DFT results

Task: estimate the MACE-MPA-0 (machine-learned potential) result for MgCd₂ZnS₄ (space group Pm).
Answer: volume 23.8 A^3/atom